According to r²SCAN+U, HoMnO3 (space group No. 62) (remark: 4f levels left out; 4f moments left out) has a pressure derivative of the band gap of -24.1 meV/GPa, a computed dE_g/d ln V of 4.29 eV, a computed derivative of the smallest direct gap with respect to ln V of 4.23 eV, a normalized volume derivative of the magnetic moment, (V/M)(dM/dV) of 0.16 and a K of 178 GPa.

According to r2SCAN, Ag5Cu3F12 (space group No. 189) has a site-resolved magnetic moment (Cu) of 0.91 Bohr magnetons.

According to r2SCAN, Al2CuGaHf3Rh2 (space group No. 38) has a ρλ product along the least favorable axis of 88.8 ×10⁻¹⁶ Ω m².

According to r2SCAN, Al3GdO7Sr melilite (space group No. 35) has a magnetization M of 0.00 Bohr magnetons per atom.